Computed values

Ni3ZnN in Pm-3m; DFT-r2SCAN; net magnetization 0.00 μ_B/atom